Calculated properties

[DFT (PBEsol)] MgCdZnTe3 [P3m1]: hole eff. mass (directional harmonic avg.) = 0.220 m_e, Hill-averaged shear modulus G_H = 15.07 GPa, modulus of elasticity (Hill average) = 40.32 GPa, elastic stiffness constant C11 = 64.29 GPa, elastic stiffness constant C12 = 29.93 GPa